With hybrid DFT (HSE06), we obtain for the (100) surface of BaZnAl3 (space group I-4m2) (11.2 Å film) (remark: doubtful: it includes the strain energy of another functional's geometry) a surface energy per unit area of 0.87 J/m².

With DFT (r2SCAN), we obtain for a neutral hafnium vacancy (V(Hf)) in intermetallic HfPd2In (space group P4/mmm) (periodic cell with 32 atoms) a density of states within about 0.4 eV of the Fermi energy of 0.486 states/eV per atom.